DFT results

LDA gives polar orthorhombic (Pca21) Hf0.5Zr0.5O2 with Al on 6.25% of the cation sites and compensating vacancies on 1.56% of the O sites ((001) film at -3% biaxial strain, one quasi-random Hf15Zr15Al2O63 cell, single domain, axis 1 the long one and 3 along the polarization as counted from fluorite) (remark: not checked against measurements) an elastic stiffness C44 of 78 GPa, an elastic stiffness C55 of 86 GPa and an elastic stiffness C66 of 135 GPa. binary-encounter-Bethe (BEB) theory on Hartree-Fock orbitals with an ωB97M-V threshold predicts that gaseous Al(SiH3) (name: (silyl)aluminium) (remark: not checked against measurements) has a total electron-impact ionization cross section at 8 eV of 0.201 Å², a total electron-impact ionization cross section at 10 eV of 1.16 Å², a total electron-impact ionization cross section at 12 eV of 1.95 Å², a total electron-impact ionization cross section at 15 eV of 3.68 Å², a total electron-impact ionization cross section at 20 eV of 5.98 Å² and a total electron-impact ionization cross section at 30 eV of 8.40 Å². HSE06 gives the Ru_Zr defect in monoclinic ZrO₂ (P2₁/c, monoclinic) (total magnetic moment 2 μB for q = +2 and 3 μB for q = +1) (remark: the spin is unsure; a lower electronic state was found; from an extrapolated curve; such barriers missed their lab check, and real ones can be far lower) a Marcus activation energy for electron capture by the defect in charge state +2 of 2.31 eV. HSE06 + Boltzmann transport with a constant relaxation time gives rock-salt LaSb (Fm-3m, cubic) (geometry optimized at the r²SCAN level) (remark: the same calculation in r2SCAN missed its lab check on Hall coefficients for a constant mean free path; without dispersion, so weakly bound layers or chains may lie too far apart; its Fermi surface is small, so slight doping could change this greatly) a normal Hall coefficient at 295 K (low field, negative for n-type conduction) of -82.7 ×10⁻¹⁰ m³/C. B2GP-PLYP-D3(BJ)//ωB97X-D3(BJ) gives the gas-phase dissociative ionization e⁻ + W(CO)(NO) → W(NO) + CO⁺ + 2 e⁻ (remark: not checked against measurements; spin-contaminated; a ground state's spin is unsure) a thermochemical reaction threshold ΔE(0 K) of 15.93 eV. HSE06 predicts that Ga on As's site in zinc-blende GaAs (F-43m) (charge -1, spin 1/2, about C3v symmetry, nucleus: As with 4 Ga at 2.45 to 2.46 Å, 4.1 Å from the atom with the most spin, mean of 3 alike) (remark: the isotropic part lacks core polarization; in a test radical the isotropic part was over 25% off the all-electron value) has a ⁷⁵As A-tensor principal value closest to zero of 19.1 MHz, a ⁷⁵As A-tensor principal value (second largest in magnitude) of 22.1 MHz and a ⁷⁵As hyperfine principal component Azz (largest in magnitude) of 70.8 MHz. HSE06-D3(BJ)//r2SCAN+rVV10 gives the reaction O-H* + Ru(EtCp)(dmpd) → O-Ru(EtCp)* + Hdmpd (Ru(EtCp)(dmpd) = (2,4-dimethylpentadienyl)(ethylcyclopentadienyl)ruthenium) on OH-terminated amorphous Ta₂O₅ (4.7 OH nm⁻²) (1.27 nm² surface unit cell) (remark: not checked against measurements; one patch of a glass that a learned potential made; the slab has a lower form) a reaction energy with the products still adsorbed, referenced to the separated reactants of -1.07 eV, an E(separated products) − E(separated reactants) of 0.79 eV, a reaction energy including product desorption, relative to the separated reactants, with the surface annealed of -0.03 eV and a byproduct desorption energy, E_des of 1.86 eV. PBEsol + Boltzmann transport with a constant mean free path gives La2Au (Pnma) (r2SCAN structure, axes b < a < c) (remark: not checked against measurements) a Δρ⊥/ρ0 (orbital, averaged over three axes, Bλ = 100 T·nm) of 3.0 %, a Δρ⊥/ρ0 (orbital, averaged over three axes, Bλ = 1000 T·nm) of 62 %, a longitudinal orbital magnetoresistance Δρ/ρ at Bℓ = 100 T nm, averaged over three axes of 1.4 % and a longitudinal orbital magnetoresistance Δρ/ρ at Bℓ = 1000 T nm, averaged over three axes of 20 %. transition-state theory on r2SCAN+rVV10 predicts that triethylaluminium adsorbed on clean copper (111) surface (0.88 nm² surface unit cell, gas-phase pressure of 10 Pa) (remark: crowded by its periodic images) has a log10 θ_mol,eq (fractional, non-reactive) at 250 °C of -0.6. r2SCAN gives an O atom (bonded to 2 In and 1 Ga; 1.85 Å from the defect) at an O vacancy holding two H (charge +2; as one H on metal and a hydroxyl; the missing O was bonded to 2 In and 2 Ga; nearest metals Ga at 1.8 Å, In at 2.0 Å, Ga at 2.4 Å, In at 2.6 Å and In at 3.7 Å) in amorphous InGaZnO₄ quenched at 270 K/ps (remark: not checked against measurements; a learned potential made the glass; without the cell's charged background, about 0.2 eV higher per unit of positive charge; with the core hole its sign may differ) an O 1s binding energy shift in the initial-state approximation, relative to the O mean in the pristine film of 0.29 eV and an initial-state ΔBE(O 1s) vs. the same atom without the defect of 0.40 eV. r2SCAN predicts that S substituting for Sc at the coincidence interface of Al3Sc(111) with O-terminated α-quartz SiO2(0001) (substituting on the most open Sc site, one solute atom per 0.87 nm², matched at 3:4 surface cells, rotated by 30°, SiO2 strained by 1.7% and 1.7%) (remark: not checked against measurements; an idealized interface, with no sites tried inside the SiO2; the partner has distorted; a lower structure may exist; the solute relaxes over 1 Å off that site) has a bulk-to-segregation-site energy difference for the solute, substitutional in bulk Al₃Sc as reference (negative = exothermic segregation) of -2.67 eV. r2SCAN+rVV10 predicts that the reaction RuO3(OH)* + H2 → (RuO3(OH)·H2)* (with its H-H bond parted) on amorphous Al2O3 with 7.2 OH per nm², carrying the product of O-H* + RuO4 → O-RuO3(OH)* (1.11 nm² surface unit cell) (remark: not checked against measurements; one patch of a glass that a learned potential made; the slab has a lower form) has an activation energy Ea referenced to the adsorbed state of 0.15 eV, a saddle-point energy relative to the isolated reactants of 0.04 eV and a reaction energy with the products still adsorbed, referenced to the separated reactants of -3.64 eV.